First-principles data

Compound & Symmetry & Case & Functional & Remark & Result & measured \\
\hline
ScVFe2 & P4/mmm & (110) surface, 8.2 Å film & WC & - & vacuum work function 3.6 eV & - \\
SiGe & C2/m & (001) surface, 13.4 Å film, hydrogen-capped & DFT-LDA & doubtful: the cell's symmetry or starting geometry may have kept it from a lower structure & electron affinity χ 3.8 eV & - \\
ZnCo$_{3}$Sc$_{4}$ & P4/mmm, No. 123 & In$_\text{Zn}$ center, 1 in 4 & SOGGA & doubtful: it includes the strain energy of another functional's geometry & ΔE$_{sub}$ -0.3 eV & - \\
Ag4TeO4S & P213 & As substituting for S, 1 in 4 & r2SCAN+rVV10 & - & ΔE$_{sub}$ 1.9 eV & - \\
ScTeI & P3m1 & sheet, 4 layers & PET-OMAD-S+D3(BJ) (machine-learned potential) & - & cleavage energy E$_{cl}$ 0.6 J m-2 & - \\
Ti$_{4}$N$_{2}$PSb & P$\bar{6}$m2, No. 187 & Se$_\text{P}$ center, 1 in 4 & DFT (PBEsol) & - & electronic DOS in a window of about ±0.4 eV centered on the Fermi energy 0.536 states/eV per atom & - \\
W$_{3}$TaS$_{2}$Se$_{6}$ & Pm, No. 6 & Sb$_\text{Se}$ center (site 5 of 6), 1 in 12 & TASK & - & electronic DOS in a window of about ±0.4 eV centered on the Fermi energy 0.392 states/eV per atom & - \\
IrK$_{2}$RbH$_{6}$ & Fm$\bar{3}$m, No. 225 & Cs$_\text{Rb}$ center, 1 in 4 & hybrid DFT (HSE06) & - & computed maximum gap around the Fermi energy 4.612 eV; computed E$_{gap}$ (HOMO-LUMO) 4.612 eV & - \\
PdPt$_{4}$Fe & P4/mmm, No. 123 & (110) slab, 7.7 Å film & DFT (r2SCAN) & doubtful: it includes the strain energy of another functional's geometry & γ$_{surf}$ 2.0 J m-2 & - \\
AlAuTa$_{2}$ & - & slab cut parallel to the (110) plane, about 8 Å thick & SG4 & - & electronic DOS in a window of about ±0.2 eV centered on the Fermi energy 0.798 states/eV per atom & - \\
RuFeIr4 & Pmmm & (110) surface, 4.4 Å film & DFT (r2SCAN) & - & electronic DOS in a window of about ±0.2 eV centered on the Fermi energy 1.198 states/eV per atom; spin polarization near the Fermi level -0.41 %; highest spin magnetic moment among all atomic sites 3.185 μB & - \\
GaIn$_{7}$P$_{7}$Sb & Cm, No. 8 & - & DFT (r2SCAN) & - & lattice parameter a 27.53 Å; unit-cell edge length b 4.189 Å; cell parameter along the c axis 7.268 Å & - \\
SnCoTi & Pnma, No. 62 & Zn$_\text{Sn}$ center, 1 in 8 & HISS & doubtful: the average over energy may be far from the value at the Fermi level itself, and can even change the other way & electronic DOS in a window of about ±0.4 eV centered on the Fermi energy 0.354 states/eV per atom & - \\
Hf2Ti4In3 & C2/m & - & MS1 & - & electronic DOS in a window of about ±0.4 eV centered on the Fermi energy 0.909 states/eV per atom & - \\
stishovite (SiO$_{2}$) & - & (100) slab, 10.5 Å film & MACE-MPA-0 (machine-learned potential) & - & γ$_{surf}$ 1.0 J m-2 & SiO2 (amorphous): mean surface energy 0.259 J/m² (296 K, surface in air, HF solution calorimetry) \\
RhHf$_{5}$Sb$_{2}$ & I4/mcm, No. 140 & - & GAM & - & computed band gap 0.0 eV & - \\
RhInBi & F-43m & (110) surface, 16.0 Å film & hybrid DFT (HSE06) & - & vacuum work function 4.4 eV & - \\
FeMn$_{3}$BC$_{3}$ & Pm, No. 6 & - & MACE-MPA-0 (machine-learned potential) & - & bulk modulus B 188 GPa & - \\
Ca3Bi3As2PSe2S & P1 & - & hybrid DFT (HSE06) & - & computed band gap 1.4 eV & - \\
AlInSe$_{2}$ & Cc, No. 9 & (010) slab, 4.3 Å film & DFT (r2SCAN) & - & IP 5.3 eV & - \\
HfNiAs$_{2}$ & - & slab cut parallel to the (001) plane, about 13 Å thick (on the ordered crystal's own axes), with Sb for the outermost As & SCAN+rVV10 & - & vacuum work function 4.6 eV & - \\
Sn$_{3}$Ag$_{4}$Ba$_{2}$Ge & Amm2, No. 38 & - & DFT (PBEsol) & - & cell volume per atom 25 Å³/atom & - \\
SnMg$_{2}$SiP$_{4}$ & I$\bar{4}$, No. 82 & (100) slab, 8.7 Å film & hybrid DFT (HSE06) & - & computed minimum direct energy gap 1.628 eV & - \\
PdLa$_{2}$Ge$_{2}$ & C2/m, No. 12 & - & r2SCAN+SOC & - & electronic DOS in a window of about ±0.4 eV centered on the Fermi energy 0.536 states/eV per atom & - \\